Calculated properties

Compound & Space group & Functional & Remark & Result \\
\hline
Hf6P2S & No. 12 & r2SCAN meta-GGA & - & small-sphere absorption in water over the 400–700 nm range 15 μm²/μm³; small-sphere absorption in water over the 700–1350 nm range 4.7 μm²/μm³ \\
Rb3AgPu2O9 & No. 164 & r2SCAN meta-GGA & - & cell volume per atom 16 Å³ per atom \\
CuGa2Al6 & No. 71 & r2SCAN meta-GGA & metallic, and in good metals electrons carry most of the heat & Pugh's ductility index (B/G) 3.14; longitudinal speed of sound 5.52 km/s; shear wave velocity 2.61 km/s; average sound velocity 2.93 km/s; Debye characteristic temperature 336 K; theoretical minimum κ_L 0.88 W/(m K) \\
Sr2YPd4Sn3 & No. 115 & r2SCAN meta-GGA & - & average Sr Bader charge 1.40 e; average Y Bader charge 1.58 e; average Pd Bader charge -1.04 e; average Sn Bader charge -0.08 e \\